Computed values

Within r²SCAN, InBP₂ (P4̄m2) (+3% equibiaxial strain in (001)) is found to have a strain normal to the (001) plane of -1.969 %.
Within PBEsol, Li2TiF6 (P42/mnm) (-4.5% biaxial strain in the (001) plane) is found to have a strain normal to the (001) plane of 2.901 %.
Within PBE, ordered Sc₀.₆Ga₀.₄N (I4/mmm) (-1.2% equibiaxial strain in (001)) is found to have a strain normal to the (001) plane of 0.986 %.
Within PBE, Cu₂MnGaSe₄ (I4̄) (+0.8% equibiaxial strain in (001)) is found to have a strain normal to the (001) plane of -1.057 %.
ordered Zr₀.₇₅Ti₀.₂₅O₂ (I4̄2m) (+0.75% equibiaxial strain in (001)) was studied in PBE, where its strain normal to the (001) plane equals -0.474 %.
tetragonal platinum(II) sulfide (+1.5% equibiaxial strain in (001)) was studied in PBEsol, where its strain normal to the (001) plane equals -1.251 %.
Within r²SCAN, Sr₂TiNbO₆ (P4/mmm) (-3% equibiaxial strain in (001)) is found to have a strain normal to the (001) plane of 1.751 %.
Within PBEsol, Fe₂Co₃Ni₃ (P4̄m2) (+2.25% equibiaxial strain in (001)) is found to have a strain normal to the (001) plane of -2.775 %.
Within PBEsol, ordered Cd₀.₅Hg₀.₅S (P4̄m2) (-1.5% equibiaxial strain in (001)) is found to have a strain normal to the (001) plane of 2.222 %.
Within PBE, Fe₂IrPd (P4/mmm) (+0.8% equibiaxial strain in (001)) is found to have a strain normal to the (001) plane of -0.887 %.
Within PBEsol, rutile NiF2 (P42/mnm) (+3% biaxial strain in the (001) plane) (remark: doubtful) is found to have a strain normal to the (001) plane of -3.285 %.
Within PBEsol, La2FeCoSi2 (P-4m2) (-2.25% biaxial strain in the (001) plane) is found to have a strain normal to the (001) plane of 2.670 %.
Within r²SCAN, ThIr2Si2 (P4/nmm) (-1.5% biaxial strain in the (001) plane) is found to have a strain normal to the (001) plane of 1.504 %.
Within PBE, MnCoNi₆ (P4/mmm) (+4.5% equibiaxial strain in (001)) is found to have a strain normal to the (001) plane of -5.231 %.
Pb₃SnTe₄ (P4/mmm) (+2.4% equibiaxial strain in (001)) was studied in PBE, where its strain normal to the (001) plane equals -0.164 %.
ordered Sn₀.₅Ge₀.₅O (P4/nmm) (-0.75% equibiaxial strain in (001)) was studied in rVV10, where its strain normal to the (001) plane equals 0.564 %.
Pb₂HfSnO₆ (P4mm) (-0.5% equibiaxial strain in (001)) was studied in PBEsol, where its strain normal to the (001) plane equals 0.412 %.
ZrSi5N8 (I-4) (+1.5% biaxial strain in the (001) plane) was studied in LDA, where its strain normal to the (001) plane equals -2.297 %.
Within PBE, KLaTi₂O₆ (I4̄2m) (+1.6% equibiaxial strain in (001)) is found to have a strain normal to the (001) plane of -1.147 %.
ordered In₀.₅Ga₀.₃₇₅Al₀.₁₂₅N (P4̄) (+3% equibiaxial strain in (001)) was studied in PBEsol, where its strain normal to the (001) plane equals -3.947 %.
Within PBEsol, hollandite-type RbRu₄O₈ (+1.2% equibiaxial strain in (001)) is found to have a strain normal to the (001) plane of -0.544 %.
rutile tungsten dioxide (-2.4% equibiaxial strain in (001)) was studied in PBEsol, where its strain normal to the (001) plane equals 1.902 %.
Within PBE, Ga2AlP3 (I-4m2) (-1.6% biaxial strain in the (001) plane) is found to have a strain normal to the (001) plane of 1.410 %.
Within PBEsol, Sr₃Ru₂O₅Br₂ (I4/mmm) (-3% equibiaxial strain in (001)) is found to have a strain normal to the (001) plane of 7.263 %.
defect chalcopyrite zinc thiogallate (I4̄) (+2% equibiaxial strain in (001)) was studied in r²SCAN, where its strain normal to the (001) plane equals -1.994 %.
tetragonal zinc fluoride (+1.6% equibiaxial strain in (001)) was studied in PBE, where its strain normal to the (001) plane equals -1.358 %.
Zn5S4Te (I-4m2) (-3% biaxial strain in the (001) plane) was studied in LDA, where its strain normal to the (001) plane equals 3.651 %.
Within PBEsol, YSc2AlN4 (I-4m2) (-1.5% biaxial strain in the (001) plane) is found to have a strain normal to the (001) plane of 0.869 %.
RuNiGaAl (P4mm) (-2% equibiaxial strain in (001)) was studied in PBEsol, where its strain normal to the (001) plane equals 1.919 %.
ordered Mg₀.₇₅Cd₀.₁₂₅Zn₀.₁₂₅O (P4/mmm) (-0.75% equibiaxial strain in (001)) was studied in PBE, where its strain normal to the (001) plane equals 0.630 %.
NaBiF2Br2 (P4mm) (-1% biaxial strain in the (001) plane) was studied in PBE, where its strain normal to the (001) plane equals 1.527 %.
Within LDA, ordered Hf₀.₅Ti₀.₅O₂ (I4̄m2) (+1.6% equibiaxial strain in (001)) is found to have a strain normal to the (001) plane of -2.093 %.